monoclinic (P21/c) Hf0.5Zr0.5O2 with Al on 6.25% of the cation sites and P on 6.25% of the cation sites, stress-free, one quasi-random Hf14Zr14Al2P2O64 cell by GGA-PBEsol (remark: not checked against measurements; a more distorted form of the stress-free monoclinic phase is lower) → average high-frequency dielectric constant ε_∞ 4.87
t-phase HfO2 (P42/nmc) with 6.25% Lu (cation-site basis) and 1.56% compensating O vacancies (O-site basis), in-plane lattice fixed to the polar phase's (111) plane at 0% biaxial strain, most stable orientation of this phase, one Hf30Lu2O63 special quasirandom structure by r²SCAN (remark: not checked against measurements; the tetragonal cell is distorted, and is tetragonal only on average) → average high-frequency dielectric constant ε_∞ 4.65